Q: What does HISS give for TlHClBr [Cm, #8]?
A: The mean electron mass is 0.61 electron masses.